crystal  space group  theory  θ$_D$^el [K]
K$_2$H$_2$Te  C2/c  DFT-PBEsol  156.0
WMoCr2C2  Pm  DFT-HSE06  600.9